Formula & Case & Functional & Remark & Result \\
\hline
bare Ru(10-10) & full inhibitor layer of (dimethylamino)trimethylsilane (bound by SiMe3(NMe2) → SiC5H14N* + ½ H2), 0.92 nm² cell, 2.2 molecules per nm² & r2SCAN+rVV10 & - & mean length of the C-Ru bonds to the surface 2.13 Å; mean length of the N-Ru bonds to the surface 2.24 Å; mean Bader charge of a molecule's largest adsorbed fragment -0.31 e; change in the cell's dipole moment from the uninhibited surface (positive if its positive end points outward) 0.74 e Å \\
clean Cu(111) & reaction HfCp(NMe2)3 → C11H22HfN3* + H* (by C-H scission; HfCp(NMe2)3 = (cyclopentadienyl)tris(dimethylamido)hafnium) at a full inhibitor layer of butanoic acid (bound by nPrCOOH → C4H7O2* + ½ H2; 6.1 per nm²), less one molecule per cell,, surface cell area 1.48 nm² & r2SCAN+rVV10 & not checked against measurements; a higher saddle may lie on the way; an unconfirmed saddle; the inhibitors move aside, over an unknown barrier & transition-state energy (relative to the separated reactants) 2.11 eV; activation barrier (from the adsorbed state) 2.72 eV; shift of the transition-state energy by the inhibitor (inhibited less uninhibited surface, each at its best site) 2.76 eV \\
amorphous HfO2 with 6.7 OH per nm² & reaction O-[C3H9Si]* + Hf(OiPr)4 → O-Hf(OiPr)3* + [C3H9Si]OiPr (Hf(OiPr)4 = tetraisopropoxohafnium) at a full inhibitor layer of (dimethylamino)trimethylsilane (bound by SiMe3(NMe2) + H* → SiC3H9* + C2H7N; 2.5 per nm²), less one molecule per cell,, 1.19 nm² cell & ωB97M-V//r2SCAN+rVV10 & not checked against measurements; one patch of a glass that a learned potential made & reaction energy (from the separated reactants to the adsorbed products) -2.20 eV; reaction energy (from the separated reactants to the separated products) -1.17 eV \\
pristine (100) surface of TiN & MoO2Cl2 adsorbed on a full inhibitor layer of iodoethane (bound by EtI → C2H5* + I*; 1.7 per nm²), less one molecule per cell,, 10 Pa gas pressure, 1.78 nm² cell & transition-state theory on rev-vdW-DF2//r2SCAN+rVV10 & not checked against measurements; its electronic state is in doubt; the inhibitors move aside, over an unknown barrier; with estimated vibrations & log10 of the equilibrium fractional coverage by the intact molecule, ignoring reactions (400 °C) 0.0 \\
methyl-functionalized amorphous SiO$_{2}$ (model of SiOCH) with 2.8 Si-CH$_{3}$/nm² and 1.4 OH/nm² & bis(1-dimethylamino-2-propoxo)copper adsorbed, surface cell area 1.45 nm² & r2SCAN+rVV10 & not checked against measurements; one patch of a glass that a learned potential made; the slab may have a lower form & molecular adsorption energy (negative if bound) -1.38 eV \\
native oxide of tungsten, modeled as amorphous WO$_{3}$ with 4.1 OH per nm² & reaction Ru(PhEt)(Et-chd) → C16H21Ru* + H* (by C-H scission; Ru(PhEt)(Et-chd) = (1-ethyl-1,4-cyclohexadiene)(ethylbenzene)ruthenium), 10 Pa gas pressure, 1.46 nm² cell & transition-state theory on r2SCAN+rVV10 & this method missed its lab check on sticking probabilities; a lower path may exist; an electron probably moves on adsorption; crowded by its periodic images; one patch of a glass that a learned potential made; the adsorbed molecule is an ion; the path was followed in a higher electronic state; with estimated vibrations & log10 of the prefactor of the reaction from the adsorbed state in s⁻¹ (250 °C) 12.4; log10 of the rate constant of the reaction from the adsorbed state in s⁻¹ (250 °C) -0.5 \\
Si(100)-(2×1), with one H on each dimer atom, carrying the product of Si-H* + MoO2Cl2 → Si-MoO2Cl* + HCl (with one of its O inserted into a bond of the surface) & reaction MoOCl(μ-O)* + H2 → MoHCl(OH)(μ-O)*, surface cell area 1.18 nm² & optB88-vdW//r2SCAN+rVV10 & not checked against measurements; a structure isn't fully relaxed; the path runs on past a lower product; the path was followed in a higher electronic state; the precursor's own reaction is doubtful & reaction energy (from the separated reactants to the adsorbed products) 0.07 eV \\
clean W(110) & reaction [C4H9S]* + MoO2Cl2 → Cl* + [C4H9S]MoO2Cl* at a full inhibitor layer of butanethiol (bound by BuSH → C4H9S* + ½ H2; 6.1 per nm²), 10 Pa gas pressure, 1.48 nm² cell & transition-state theory on r2SCAN+rVV10 & not checked against measurements; from a constrained structure, not a true saddle; the adsorbed precursor is ionized, so this holds only at about one per cell; the top may be a constrained point on the way into the layer; with estimated vibrations & log10 of the net rate per site in s⁻¹, ignoring competing reactions (250 °C) -15.1; log10 of the net rate per site in s⁻¹, ignoring competing reactions (400 °C) -11.9; log10 of the net rate per site in s⁻¹, ignoring competing reactions (550 °C) -9.8 \\
clean Co(0001) & reaction C4H7O* + H2 → butanal + H* at a full inhibitor layer of butanal (bound by butanal → C4H7O* + ½ H2; 6.1 per nm²), 10 Pa gas pressure, 1.47 nm² cell & transition-state theory on optB88-vdW//r2SCAN+rVV10 & r2SCAN+rVV10 missed its lab check on layers' densities and losses; a higher saddle may lie on the way; an upper limit; the reference surface relaxed to a lower form; the surface rearranged as it relaxed & log10 of the reaction probability per collision (250 °C) -4.9 \\
Mo(110)-(2×1)-O (0.5 ML, threefold hollow sites) & reaction [C6H5N]H* + Ru(EtCp)2 → [C6H5N]Ru(EtCp)* + EtCpH (Ru(EtCp)2 = bis(ethylcyclopentadienyl)ruthenium) at a full inhibitor layer of aniline (bound by aniline → C6H6N* + ½ H2; 3.9 per nm²), less one molecule per cell,, 10 Pa gas pressure, 1.82 nm² cell & transition-state theory on rev-vdW-DF2//r2SCAN+rVV10 & not checked against measurements; from a constrained structure, not a true saddle; with estimated vibrations & log10 of the rate constant of the reaction from the adsorbed state in s⁻¹ (250 °C) -30.5 \\